Calculated properties

Zr(NEtMe)4 adsorbed on fluorinated monoclinic ZrO2(-111), with 18.0 F per nm² (coverage 0.75 per nm², intact) was studied in rev-vdW-DF2//r²SCAN+rVV10 (remark: not checked against measurements; the surface is metastable, as it has a lower form; a bond of the surface opens), where its adsorption energy (negative if bound) equals -2.01 eV.
Within RPBE-D3//r²SCAN+rVV10, Ta(NtBu)(NEt2)3 adsorbed on amorphous Al2O3 with 7.2 OH per nm² (coverage 0.45 per nm², intact) (remark: not checked against measurements; one small patch, and a learned potential made the glass; the surface is metastable, as it has a lower form; at best metastable, as a reacted form is lower in r2SCAN+rVV10) is found to have an adsorption energy (negative if bound) of -1.30 eV.
atomic O adsorbed on bare Cu(111) (coverage 1.14 per nm²) was studied in r²SCAN+rVV10 (remark: this method missed its lab check), where its adsorption energy (negative if bound) equals -4.73 eV and its adsorption energy (against half a free O2 molecule) equals -1.90 eV.
Within r²SCAN+rVV10, SiCl<sub>4</sub> on an amorphous SiO<sub>2</sub> surface with an Si-CH<sub>3</sub> density of 4.1 nm⁻² (coverage 0.69 per nm², intact) (remark: not checked against measurements; one small patch, and a learned potential made the glass; at best metastable, as a reacted form is lower in r2SCAN+rVV10) is found to have an adsorption energy (negative if bound) of -0.40 eV.